Computed values

La2Ir4ZnGe3 in P-4m2, #115, neutral germanium on the iridium site (site 1 of 3), 30-atom host supercell, chemical potentials taken from the elemental phases by r2SCAN+rVV10 => E_f 1.74 eV
NpCl3(0001) slab in P6_3/m, #176, 4.2 Å thin film by DFT-PBEsol (remark: doubtful) => calculated band gap 0.00 eV
ZrGe in Cmcm, #63, neutral native germanium interstitial, simulation box of 24 atoms by DFT-PBEsol => near-Fermi-level density of states (DOS, window half-width ≈ 0.4 eV) 0.379 states/eV per atom
Sc4CdZnO8 in F-43m, #216, neutral native oxygen interstitial, 28-atom host supercell, chemical potentials taken from the elemental phases by MACE-MPA-0 (machine-learned potential) => E_f 1.25 eV
RbHg2InTe4 in I222, #23 by PET-MAD-S 1.6 (machine-learned potential) => compression modulus 14 GPa
MgSc2Ni in P4/mmm by DFT-r2SCAN => near-Fermi-level density of states (DOS, window half-width ≈ 0.2 eV) 0.699 states/eV per atom, ⟨vF⟩ 3.776 10⁵ m/s
Al5Ga3N4P4 in P1, #1 by DFT-PBEsol (remark: doubtful: it relaxed to a cell whose proportions differ from the given one's by over 8%) => direction-averaged hole mass mh (harmonic mean) 0.455 m₀, energy of mixing ΔE_mix (reference states: Ga2NP and Al2NP, both in space group Cm) 40.69 meV/atom
rhombohedral KNbO3 in R3m, Sc substituting for Nb, 1 in 7 by DFT-PBEsol => maximum local spin moment 0.103 μ_B
LaIr2SiGe in I2_12_12_1, #24 by DFT-r2SCAN => near-Fermi-level density of states (DOS, window half-width ≈ 0.4 eV) 0.500 states/eV per atom, energy of mixing ΔE_mix (reference states: LaIr2Ge2 and LaIr2Si2, both in space group P4/nmm) 2.942 meV/atom
Th2N2Se(11-20) slab in P-3m1, #164, 6.0 Å thin film by DFT-PBEsol => VBM depth below vacuum 3.84 eV
NbSi2C3(0 1 0) slab in Imm2, #44, 9.7 Å thin film by vdW-DF-cx => vacuum work function 5.51 eV
YAgSTe in P2_1, #4 by DFT-r2SCAN => enthalpy of formation -1.32 eV/atom
Nb4Au in C2/m, (100) surface, 13.4 Å film by HSEsol => near-Fermi-level density of states (DOS, window half-width ≈ 0.2 eV) 0.893 states/eV per atom
BaCe2ZnS5 in I4/mcm, #140, neutral barium-site vacancy, simulation box of 36 atoms by DFT-r2SCAN => net magnetic moment of the simulation cell (spin only) 6 μ_B, maximum local spin moment 0.826 μ_B
BiSeBr in P3m1, sheet, 2 layers by rVV10 (remark: doubtful) => E_vac − E_CBM 4.72 eV
Ba2CN2Br2 in C2/m, (010) surface, 11.5 Å film by DFT-r2SCAN => calculated minimum direct band gap 3.515 eV
rutile GeO2 in P4_2/mnm, #136, boron substituting for germanium, doped with 25% boron by mTASK => net magnetic moment of the simulation cell (spin only) 1 μ_B, maximum local spin moment 0.351 μ_B
CaNi4O8 in R-3m, #166 by PBEsol+DMFT => largest long-lived d-shell local moment in the paramagnetic state 1.770 μ_B, maximum instantaneous local moment of a d shell 1.838 μ_B
NiTi(0 1 0) slab in Pnma, #62, 4.1 Å thin film by DFT-HSE06 (remark: doubtful: it includes the strain energy of another functional's geometry) => surface energy per unit area 2.23 J/m²
InGa2BAs4 in R3m, #160 by SevenNet-l3i5 (machine-learned potential) => lowest optical-branch frequency at the BZ center (negative for an imaginary mode) 37.18 cm-1
Ca6AgGa5(1 0 0) slab in Cmmm, #65, 7.7 Å thin film by DFT-PBEsol => calculated band gap 0.00 eV
SrPtO3(11-20) slab in R-3, #148, 11.1 Å thin film by HISS => E_vac − E_CBM 3.14 eV
MgTiGa2 in P4/mmm, #123, neutral titanium on the gallium site, 32-atom host supercell, chemical potentials taken from the elemental phases by SevenNet-0 (machine-learned potential) (remark: doubtful: it relaxed to a cell whose proportions differ from the given one's by over 8%) => E_f 0.81 eV
NiAu3 in I4/mmm by mBEEF => near-Fermi-level density of states (DOS, window half-width ≈ 0.4 eV) 0.706 states/eV per atom
γ-MoC in P-6m2 by r2SCAN+SOC => near-Fermi-level density of states (DOS, window half-width ≈ 0.4 eV) 0.214 states/eV per atom
PdAu3 in P6_3/mmc, #194, cobalt substituting for palladium, on 1 of 6 sublattice sites by PET-OMat-S (machine-learned potential) => ΔE_sub 1.20 eV
TiBi2FeO6 in R3, #146, neutral bismuth-site vacancy (site 1 of 2), 30-atom host supercell, chemical potentials taken from the elemental phases by r2SCAN+rVV10 (remark: doubtful: it includes the strain energy of another functional's geometry) => E_f 0.17 eV
Au3Cu3Ga(0001) slab in P6_3/m, #176, 6.7 Å thin film by vdW-DF3-opt1 => vacuum work function 5.24 eV
Ca2Pd7GaP3 in I-4m2, #119, neutral palladium-site vacancy (site 3 of 4), simulation box of 26 atoms by DFT-r2SCAN => near-Fermi-level density of states (DOS, window half-width ≈ 0.4 eV) 0.369 states/eV per atom
YbNi2B2C in I4/mmm, (100) surface, 6.9 Å film by DFT-PBEsol => surface energy per unit area 2.34 J/m²
Nb3Mo5 in Im-3m, neutral Mo-on-Nb antisite, 32-atom cell, Nb-rich by PET-OMat-S (machine-learned potential) => E_f 0.21 eV
3R-TaSe2 in R3m, #160, bismuth substituting for tantalum, doped with 6.25% bismuth by rVV10 => near-Fermi-level density of states (DOS, window half-width ≈ 0.4 eV) 0.577 states/eV per atom